DFT results

r2SCAN+rVV10 run on RbCuFe₂Cl₈ (space group #12), Fe-57 Mossbauer data finished: Fe IS vs. α-Fe = 0.38 mm/s, quadrupole splitting ΔEQ of Fe = -0.41 mm/s, principal EFG component Vzz at the Fe site = -2.42 ×10²¹ V/m², asymmetry parameter of the electric field gradient at Fe = 0.34, local spin moment inside the Fe sphere = 3.73 μ_B
r2SCAN+rVV10 run on CdGaCl₄ (space group #2) finished: mh* at 23° from [11−1] = 4.1 m₀, mh* at 19° from [1−10] = 6.8 m₀, mh* at 4° from [011] = 12 m₀
HSE06 run on AgScV₂O₇ (space group #5) finished: computed direct band gap = 3.53 eV, computed electronic band gap Eg with SOC included = 3.27 eV
r2SCAN+rVV10 run on AuSnBi2 (space group P4/nmm) finished: computed E_gap = 0.00 eV